DFT results

Crystal & Symmetry & System & Theory & Strain-induced change in total energy [meV per atom] & Average in-plane normal stress (+ tensile, − compressive) [GPa] \\
\hline
Ba1 O2 Zn1 & P3_121, No. 152 & ε_biax = -2.4% in the (10-10) plane, all other strains zero & r²SCAN & 13.90 & -5.431 \\